Computed values

rev-vdW-DF2 run on HI adsorbed on I-precovered (6.4 nm⁻²) Al-terminated Al3Ti(110), cell cross-section 1.4 nm^2 (remark: this method missed its lab check on clean surfaces; the layer has a lower arrangement that the search missed) finished: adsorption energy E_ads (negative = bound) = -0.28 eV
r2SCAN run on β-SiC, point defect Fe_i, at the global minimum of its migration energy profile (remark: not checked against measurements) finished: V_rel (q = +2, EF = VBM) = 6.4 Å3, trace of the relaxation volume tensor for q = +2, EF at the CBM = 5.5 Å3
RPBE//rev-vdW-DF2 run on Cu(Me-amd) adsorbed on Al-terminated θ-CuAl2(001) precovered with 2.2 Me-amd per nm², 1.83 nm² cell, Me-amd: N,N'-dimethylacetamidinate (remark: the same calculation in rev-vdW-DF2 missed its lab check on clean surfaces; the surface itself rearranges; it may split as it lands; the layer has a lower arrangement that the search missed) finished: adsorption energy E_ads (negative = bound) = -1.99 eV
PBEsol ΔSCF on r2SCAN+rVV10 geometries run on bare Si0.5Ge0.5(100) slab with surface dimers buckled in a p(2 × 2) pattern, C atom (in C8H13Pt; bonded to 3 H and Pt; C-Pt 2.06 Å) of reacted Pt(MeCp)Me3 (split into C8H13Pt (on Ge and Si) and CH3 (on Si)), surface coverage 0.82 nm⁻² (remark: not checked against measurements; one random arrangement of the alloy; other products may be lower) finished: core-level C 1s binding-energy shift (relative to C bonded to 3 H and Pt in gaseous Pt(MeCp)Me3) = -0.38 eV
HSE06-D3(BJ)//r2SCAN+rVV10 run on GaN(0001) with 75 % Cl coverage relative to top-layer Ga, ligand transfer Cl* + Hhfac → hfac* + HCl, which hands hfac to a top Ga atom (originally bonded to 3 N and 2 Cl), 1.05 nm^2 surface supercell (remark: not checked against measurements; the polar slab has an unscreened field) finished: adsorption energy of the unreacted molecule (negative = exothermic) = -0.44 eV, reaction energy from the separated reactants to the separated products, in the surface's lowest form found = 0.47 eV
PBE0-D4//rev-vdW-DF2 run on solid Zn(C17H32N3)2 (C17H32N3 has SMILES CCN(CC)C(=NC1CCCCC1)[N-]C1CCCCC1), molecular crystal, space group P21/c, Z = 4 in the primitive cell (remark: the same calculation in rev-vdW-DF2 missed its lab check on differences between like compounds) finished: vibrationless sublimation energy Δ_subE at 0 K = 163.1 kJ/mol, sublimation enthalpy at 298 K, estimated as the static lattice energy magnitude minus 2RT = 158.2 kJ/mol, dispersion component (D4) of the static energy of sublimation = 192.9 kJ/mol
LAK ΔSCF on r2SCAN geometries run on amorphous gallium-zinc oxide (2:1 Ga:Zn), O atom (neighbours Ga at 1.86 Å (which has 4 O), Ga at 1.87 Å (4 O), Ga at 1.88 Å (4 O)), defect-free, melt-quenched sample 8 (remark: not checked against measurements; a learned potential made the glass) finished: O 1s chemical shift in binding energy, referenced to the average of all O sites in the defect-free film = 0.75 eV
r2SCAN molecular dynamics run on pristine Si(100) in the p(2×2) buckled-dimer reconstruction after an uptake of 1.7 H atoms nm⁻², recoil ejection of SiH from the surface, recoil: 9.505 eV to whole SiH, direction: outward normal, Si-Si bonds to surface: 3, depth of group's Si below highest atom: 1.38 Å, cell: 1.18 nm², temperature: 0 K, one trajectory finished: normal component of the SiH kinetic energy after 74.69 fs = 1.19 eV, normal component of the SiH kinetic energy after 94.27 fs = 1.06 eV, normal component of the SiH kinetic energy after 114.07 fs = 1.02 eV, normal component of the SiH kinetic energy after 131.67 fs = 1.00 eV
ωB97M-V/C-PCM//B3LYP-D4 run on the aqueous cleavage of the Si-Si bond of Si(SiH3)3-SiH3 (a cluster model of silicon) by acid hydrolysis with H3O⁺, 3 further explicit waters, etchant at 1 mol/L, dissociative path (remark: this method missed its lab check; probably too high, as the hydronium must stay beside the bond) finished: free energy of the pre-reaction complex with respect to the isolated reactants at 25 °C = 46.7 kJ/mol, Gibbs energy of the first transition state relative to the separated reactants (Si-Si breaks and 2 H transfers, 25 °C) = 207.9 kJ/mol, G(intermediate) − G(separated reactants) at 25 °C (bond cleaved, no new bond in its place) = 159.5 kJ/mol, Gibbs free energy ΔG at 25 °C of the second transition state, in which the Si–O bond forms and hydrogen is transferred, referenced to infinitely separated reactants = 173.2 kJ/mol, free energy of the product complex with respect to the isolated reactants at 25 °C = 12.1 kJ/mol
r2SCAN+rVV10 run on H-terminated Ge(111) (one H per surface Ge atom), etch step (*Ge)2Ge(OH)2 + H2O(g) → (*Ge)Ge(OH)3 + *GeH (H2O breaking the Ge-Ge back bond; once the site has reacted with 1 H2O), supercell cross-section 1.25 nm² finished: length of the newly formed Ge–O bond in the product = 1.79 Å, length of the newly formed Ge–H bond in the product = 1.52 Å
rev-vdW-DF2 run on SiH3N(CH3)2 adsorbed on Si-terminated tetragonal WSi2(112) precovered with 6.4 Br per nm², 1.24 nm² cell (remark: the surface itself rearranges; the layer has a lower arrangement that the search missed) finished: internal C-N bond length of the adsorbate = 1.45 Å, internal N-Si bond length of the adsorbate = 1.73 Å, longest silicon-hydrogen bond length in the adsorbate = 1.51 Å
r2SCAN+rVV10 run on hydroxylated α-Al2O3(0001) with a bridging OH density of 15.3 nm⁻², band of the antisymmetric Mo-F stretch of F bonded to Mo (mixed with the bend of OH bonded to two Al; the higher in wavenumber of 2 such; 2 modes per cell) at the reacting site after the step O-H* + MoF6 → O-MoF5* + HF, supercell cross-section 1.4 nm² (remark: such values missed their lab check in r2SCAN+rVV10; the product may have lower forms; less sure, as it couples to atoms that were held) finished: harmonic wave number of the lowest-energy mode in the band = 610 1/cm, max. harmonic freq. in the band = 619 1/cm
HSE06 run on HfZrO4 (space group Pc), F on O's site next to La on Hf's site, an ordered alloy, in its lowest form at each charge (remark: not checked against measurements) finished: double acceptor level (−/2−) above Ev = 5.29 eV, pressure coefficient of the energy separation from the VBM up to the (-1/-2) level = 13 meV/GPa, d(EC − ET)/dp, -1/-2 level = -2 meV/GPa
r2SCAN on r2SCAN+rVV10 geometries run on (-111)-oriented monoclinic ZrO2 after surface hydroxylation (4.5 × 10¹⁴ OH/cm² in bridging sites), C atom (bonded to H, 2 C and Co; one of 5 alike) of intact adsorbed CoCp(CO)2, surface coverage 0.75 nm⁻² finished: Bader charge on C in the ground state = -0.15 e, Bader charge on C in the core-hole state, including the charge of the hole = -1.22 e, Bader electrons gained by the adsorbate upon core-hole creation (overestimates the charge transfer) = 0.09, difference between the highest and lowest initial-state C 1s shifts of like atoms = 0.49 eV
r2SCAN+rVV10//rev-vdW-DF2 run on SiH3Cl* dissociation to SiH3* and Cl* on the Co/Si-terminated CoSi(100) surface at a preadsorbed PF3 coverage of 4.3 nm⁻², cell cross-section 1.17 nm^2 (remark: the same calculation in rev-vdW-DF2 missed its lab check on clean surfaces' barriers; the slab's lower magnetic state isn't used) finished: reverse Ea relative to isolated adsorbed products = 1.06 eV, transition-state energy referenced to the vapour-phase reactant = -0.61 eV, ETS(covered) − ETS(clean), both relative to the gas phase = 0.73 eV
HSE06 run on Sb_Hf in free-standing monolayer 1T-HfS2 (remark: such sites, shapes and spins missed their lab check) finished: total magnetic moment (spin only) in charge state -1 = 0.0 Bohr magnetons, separation between the Sb atom and its closest neighbour, S, for q = -1 = 2.67 Å, Bader charge of the Sb atom in charge state -1 = 1.41 e
optB88-vdW//rev-vdW-DF2 run on reaction NiCp2(g) + 5 N2H4(g) → Ni(s) + 10 HCN(g) + 10 H2(g) (remark: this method missed its lab check, putting depositions too far uphill) finished: electronic energy change of the reaction, ΔE = 8.69 eV, ΔrG at 200 °C, pi = 1 bar for every gas = -3.55 eV, ΔrG at 300 °C, pi = 1 bar for every gas = -5.51 eV, ΔrG at 400 °C, pi = 1 bar for every gas = -7.51 eV
HSE06 run on nitrogen substituting for oxygen near the interface of amorphous Al2O3 on amorphous InGa3Zn2O8, 0.7 Å from interface 1 in a-Al2O3, coordinated by 3 Al (remark: one site in one model; includes a wider rearrangement of the stack; not converged with the cell's size; this method missed its lab check) finished: effective electron correlation energy, U_eff, of the defect in charge state +1 = 0.93 eV, effective electron correlation energy, U_eff, of the defect in charge state 0 = 0.15 eV
r2SCAN run on Mn substituting for Al at the coincidence interface of NiAl(110) with Ta-terminated WC-type TaN(0001), one solute atom per 1.51 nm², matched at 13:20 surface cells, rotated by 16.1°, TaN strained by 1.5% and -0.6% (remark: not checked against measurements; an idealized interface, with no sites tried inside the TaN; the host has moments that may be an artifact; the conductor would break within itself first) finished: ΔE_seg (substitutional site in bulk NiAl → TaN fracture surface, < 0 if bound) = 1.62 eV
LDA on r2SCAN+rVV10 geometries run on orthorhombic (Pca2_1) HfO2(111) ferroelectric capacitor with Ru(0001) electrodes at zero bias, 6 cation planes thick, hcp Ru strained to fit the film, abrupt single-domain model, polarization counted from cubic fluorite, with 1/2 O removed and 1/2 N added for each outermost cation at its top interface, polarized toward the top interface (remark: the same calculation in HSE06 missed its lab check) finished: φBn at the interface where P points from the electrode into the film = 1.68 eV, Schottky barrier for electrons ΦBn (P toward the contact) = 1.58 eV, hole barrier Φh at the interface with negative bound polarization charge = 2.59 eV, depth of the valence-band maximum below the electrode Fermi level (P toward the interface) = 2.69 eV
HSE06 on r2SCAN geometries run on amorphous SiO2 with one added Au atom, q = +1, cell-to-cell mean (remark: the same calculation in r2SCAN missed its lab check; a learned potential made the glass) finished: overall barrier to travel 10 Å from the most stable position = 0.82 eV
r2SCAN run on O dangling bond (backed by one Si) with added CH3 near the interface of SiO2 on the polar faces of 4H-SiC, 3.3 Å into a-SiO2 from interface 1 (a-SiO2 on Si-face (0001) 4H-SiC) (remark: one site in one model; a metastable level in HSE06; a lower structure may be missing; the carrier is trapped on other atoms nearby; the same calculation in HSE06 missed its lab check) finished: defect level (+2/+1) above EV of 4H-SiC = 0.66 eV
r2SCAN run on near-interface indium dangling bond (backed by two phosphorus atoms and one oxygen atom) in a stack of Al2O3 on indium-terminated InP(001), 0.5 Å into the InP from interface 1, the upper cation-terminated (001) face of InP against Al2O3, total charge 0, reaction: In• + HCl → In-Cl + H (remark: one path at one site in one model; the released atom ends up bonded, not free; a higher saddle may be missing; only H's modes are counted; not checked against measurements) finished: ZPE correction to Ea,fwd with ordinary hydrogen (protium) = -0.041 eV, ΔE_ZPE‡ (forward, D) = -0.029 eV, zero-point vibrational energy correction to the reverse activation barrier, ordinary hydrogen (¹H) = -0.070 eV, ΔZPE‡_rev (D) = -0.050 eV, ZPE correction to the reaction energy (H) = 0.029 eV, ΔZPE of reaction for D = 0.021 eV
HSE06 on r2SCAN+rVV10 geometries run on V_O at the 180° domain wall parallel to (010) in the polar orthorhombic Pca2₁ phase of HfO2, with the tetragonal pattern reversed and the polar layers in register, which is locally Pbca, at -2% biaxial strain across the polar axis, charge 0, defect at (0.25, 0.75, 0.25) of the non-polar parent's cell, 3-fold O site, one defect per 52 Å² of wall (remark: not checked against measurements) finished: binding energy of the defect to the domain wall, positive for attraction = 0.018 eV, magnitude of the defect energy difference between the two domains = 0.000 eV
rev-vdW-DF2 run on reaction SiH3Cl* → SiH3* + Cl* on Si-terminated MnP-type RhSi(011) (axes b < a < c) precovered with 4.4 PF3 per nm², cell cross-section 1.58 nm^2 (remark: this method missed its lab check on clean surfaces' barriers; it binds differently on the clean surface; the clean surface's value is doubtful) finished: ETS(covered) − ETS(clean), both relative to the gas phase = 1.68 eV
LAK on r2SCAN geometries run on amorphous gallium-zinc oxide (1:2 Ga:Zn), Zn atom (bonded to 4 O; 3.47 Å from the defect) at interstitial H (charge +1; as a hydroxyl; nearest metals Zn at 2.4 Å, Zn at 2.5 Å, Ga at 2.6 Å, Zn at 2.7 Å and Ga at 3.4 Å) (remark: such values missed their lab check; a learned potential made the glass; includes a lasting rearrangement of the glass) finished: QCC C_Q for Zn-67 = 18.7 MHz
PBEsol on rescaled r2SCAN geometries run on Mo (space group Im-3m, #229), (100) cleavage with V replacing Mo atoms at the fracture plane, V coverage 2.52 atoms nm⁻² or 1 per 4 primitive 1×1 cells, no net cell charge, cleavage through a 1.58 Å interlayer gap (remark: the same calculation in r2SCAN missed its lab check; may be of another magnetic state) finished: E_seg per V atom (bulk → relaxed cleavage surface, negative values weaken cohesion) = 0.27 eV, relative change in relaxed work of separation with respect to the pure crystal = 1.5 %
HSE06 run on interstitial H near the interface of SiO2 on relaxed Si0.25Ge0.75(001), 8.6 Å into the Si0.25Ge0.75 from interface 1, bonded to 1 Ge + 1 Si at charge +1, bonded to 1 Si at charge -1 (remark: one site in one model) finished: spin-only total magnetic moment of the supercell, charge state 0 = 1 Bohr magnetons, minimum bond length at the H atom (H–Si bond), charge state 0 = 1.608 Å, net atomic charge on the H atom from IAO population analysis, charge state 0 = -0.09 e, Hirshfeld spin moment of the Ge atom carrying the most spin, charge state 0 = 0.24 Bohr magnetons
r2SCAN+rVV10 run on bare Ru(0001), band of the C-C stretch of CH bonded to two C and Ru (mixed with the bend of CH bonded to two C and Ru; the 3rd highest in wavenumber of 3 such; one mode per cell) at the reacting site before the step C5H5* → C5H4* + H* (earlier: Cp is adsorbed alone), 1.0 nm² cell (remark: such values missed their lab check in r2SCAN+rVV10) finished: vibrational frequency in the harmonic approximation = 940 1/cm, harmonic frequency with H replaced by D = 733 1/cm
DD-PBE0 on HSE06 geometries run on beta-Ga2O3 (space group C2/m), Zn on Ga's site next to a vacancy of O, charge 0, spin 1/2, on the O site with 3 Ga at a mean 1.91 Å and the Ga site with 6 O at a mean 2.00 Å, about C1 symmetry, nucleus: O with 3 Ga at 1.85 to 1.91 Å, 3.47 Å from the atom with the most spin (remark: this charge is never the stable one) finished: ¹⁷O isotropic hyperfine coupling constant = -16.2 MHz, A_dip(¹⁷O) (A∥ = A_iso + 2A_dip) = -2.02 MHz, ¹⁷O quadrupolar coupling constant CQ = 6.94 MHz, net unpaired spin inside the atomic Voronoi polyhedron = 0.018 electrons
r2SCAN run on amorphous Ru80P20 with one Ru atom replaced by Hf, mean value over the sites sampled (remark: this method missed its lab check; a learned potential made the glass; other atoms move most in some hops; some hops end in hardly any well; sites were chosen for an easy hop of the host's atom) finished: activation energy offset from ruthenium self-diffusion by vacancy hopping (migration energy difference minus vacancy binding energy) = -0.86 eV
optB88-vdW//rev-vdW-DF2 run on the reaction N(CH3)2* → CH3NCH2* + H* on Si-terminated Mo3Si(110) precovered with 11.8 O per nm², 1.35 nm² cell (remark: the same calculation in rev-vdW-DF2 missed its lab check on clean surfaces' barriers; the surface itself rearranges; the layer has a lower arrangement that the search missed) finished: transition-state energy relative to the adsorbed reactant = 1.01 eV